crystal	symmetry	system	method	remark	formation energy [eV]
In3GaSb4	Pmm2	neutral Sb vacancy (next to 1 Ga and 3 In), 32-atom cell, from the pure elements	PET-OMAD-S (machine-learned potential)	-	2.16
Ti7CuAl6	P2/m	neutral oxygen at an interstitial site, 28-atom host supercell, chemical potentials taken from the elemental phases	r²SCAN+rVV10	doubtful: it includes the strain energy of another functional's geometry	-3.84
NiSb2 (nickel diantimonide)	Pa-3	neutral boron at an interstitial site, Ni-rich environment, 24 atoms per supercell	DFT-r2SCAN	-	1.80
Ra2MnF6	P-3m1	neutral H interstitial, 27-atom cell, from the pure elements	LAK	doubtful: it includes the strain energy of another functional's geometry	2.72
TiPdTe4	P-3m1	neutral Ti-on-Pd antisite, 24-atom cell, from the pure elements	r²SCAN+rVV10	-	-1.01
TiFePt14	P4/mmm	neutral platinum monovacancy (site 5 of 5), 32-atom host supercell, chemical potentials taken from the elemental phases	BEEF-vdW	doubtful: it includes the strain energy of another functional's geometry	0.94
Ga6AlAs7	C2	neutral fluorine at an interstitial site, 56-atom host supercell, chemical potentials taken from the elemental phases	DFT-PBEsol	-	-2.34
ordered ZrCuGe0.5Si0.5P	P-4m2	neutral germanium on the silicon site, 32-atom host supercell, chemical potentials taken from the elemental phases	DFT-r2SCAN	-	0.10
Ti2Pt9Zn	P4/mmm	neutral platinum monovacancy (site 2 of 4), 24-atom host supercell, chemical potentials taken from the elemental phases	AM05	doubtful: it includes the strain energy of another functional's geometry	2.41
PbCdSn2Te4	P2/m	neutral tin monovacancy (site 1 of 2), 32-atom host supercell, chemical potentials taken from the elemental phases	DFT-HSE06	doubtful: it includes the strain energy of another functional's geometry	0.91
In4NPAs2	P-42m	neutral nitrogen monovacancy, 32-atom host supercell, chemical potentials taken from the elemental phases	PET-OMat-S (machine-learned potential)	-	0.67
Ti3Ta3Ge4	C2	neutral germanium on the tantalum site (6-fold site), 30-atom host supercell, chemical potentials taken from the elemental phases	DFT (LDA)	doubtful: it includes the strain energy of another functional's geometry	2.89
AlBN2	P-4m2	neutral nitrogen monovacancy (next to 2 Al and 2 B), 32-atom host supercell, chemical potentials taken from the elemental phases	DFT-PBEsol	-	4.93
Rb2KPdF6	I4/m	neutral rubidium monovacancy, 30-atom host supercell, chemical potentials taken from the elemental phases	r²SCAN-L	doubtful: it includes the strain energy of another functional's geometry	3.84
Cu2InO4	I41/a	neutral helium at an interstitial site, 28-atom host supercell, chemical potentials taken from the elemental phases	r²SCAN+rVV10	doubtful: it includes the strain energy of another functional's geometry	2.62
Ba2Pd6SnSb	C2/m	neutral barium monovacancy, 30-atom host supercell, chemical potentials taken from the elemental phases	DFT-PBEsol	-	4.09